Calculated properties

According to an optimally tuned hybrid (PBE-based), LiSiBO₄ (No. 82) has a calculated Eg,dir − Eg,fund (OT hybrid functional) of 0.52 eV, a short-range HFX fraction αSR (tuned) of 37.2 % and a spread of the Wannier function used for tuning of 1.63 Å².
According to an optimally tuned hybrid (PBE-based, with a spin-orbit correction), LiBiMgCl6 (R3) has a calculated Eg,dir − Eg,fund (OT hybrid functional) of 0.06 eV.
At the an optimally tuned hybrid (PBE-based, with a spin-orbit correction) level, K₃LuSi₂O₇ (No. 194) shows a calculated Eg,dir − Eg,fund (OT hybrid functional) of 0.00 eV.
At the an optimally tuned hybrid (PBE-based, with a spin-orbit correction) level, Na3ScBr6 (R-3) shows a calculated Eg,dir − Eg,fund (OT hybrid functional) of 0.02 eV.
According to an optimally tuned hybrid (PBE-based), Na7O2Cl3 (I4/mmm) has a calculated Eg,dir − Eg,fund (OT hybrid functional) of 0.00 eV, a short-range HFX fraction αSR (tuned) of 32.2 % and a spread of the Wannier function used for tuning of 1.64 Å².
At the an optimally tuned hybrid (PBE-based, with a spin-orbit correction) level, CsCl-type CsBr shows a calculated Eg,dir − Eg,fund (OT hybrid functional) of 0.00 eV.
According to an optimally tuned hybrid (PBE-based, with a spin-orbit correction), HfSnO₄ (No. 65) has a calculated Eg,dir − Eg,fund (OT hybrid functional) of 0.00 eV.
At the an optimally tuned hybrid (PBE-based, with a spin-orbit correction) level, CuAlSnSe4 (I-4) shows a calculated Eg,dir − Eg,fund (OT hybrid functional) of 0.00 eV.
According to an optimally tuned hybrid (PBE-based, with a spin-orbit correction), BaSr4O5 (I4/m) has a calculated Eg,dir − Eg,fund (OT hybrid functional) of 0.00 eV.
At the an optimally tuned hybrid (PBE-based, with a spin-orbit correction) level, Sr₂La₃H₁₃ (No. 5) shows a calculated Eg,dir − Eg,fund (OT hybrid functional) of 0.23 eV.
According to an optimally tuned hybrid (PBE-based, with a spin-orbit correction), Ac₃SbSe₃ (No. 9) has a calculated Eg,dir − Eg,fund (OT hybrid functional) of 0.00 eV.
According to an optimally tuned hybrid (PBE-based, with a spin-orbit correction), LaAgTe2 (P3m1) has a calculated Eg,dir − Eg,fund (OT hybrid functional) of 0.53 eV.